DFT results

formula, space group, system, functional, remark, result, experimental value
Fe2Au3, I4/mmm, -, MACE-MPA-0 (machine-learned potential), -, bulk modulus 142 GPa, -
tungsten diphosphide, C2/m, +1.6% [010] uniaxial strain, PBEsol, -, longest distance from P to its first shell of neighbours 2.762 Å; mean transverse strain -0.273 %, -
NaCl-type strontium selenide, -, at p = 8 GPa, GW (G₀W₀@PBE), -, calculated band gap 3.2 eV, "SrSe (NaCl type, Fm-3m) at ambient pressure: band gap = 3.81 eV (single crystal, 2 K, indirect, X conduction band to Gamma valence band)"
NiCu2Al5, Pmm2, -, EAM (force field), doubtful: it relaxed to a cell whose proportions differ from the given one's by over 8%; without LO-TO splitting, top optical phonon 292 cm-1, -
BaCd2PSb, P3m1, -, PBE, -, density of states within about 0.2 eV of the Fermi level 0.033 states/eV per atom, -
Mn3Co2Al3, P-6m2, -, PBE, -, density of states within about 0.2 eV of the Fermi level 0.716 states/eV per atom; spin polarisation near the Fermi level -12.44 %; largest spin moment on one atom 3.135 μB, -
Ga2AsSb, Pmc2_1, +1% [100] uniaxial strain, SevenNet-0+D3(BJ) (machine-learned potential), -, "energy relative to the unstrained cell 0.411 meV/atom; uniaxial stress, positive in tension 0.511 GPa", -
15R-silicon carbide, R3m, "biaxially strained by +1% in the (0001) plane, cell otherwise fixed", r2SCAN, -, static permittivity 10, "unstrained SiC (15R, R3m): static permittivity = 9.7 (in the basal plane)"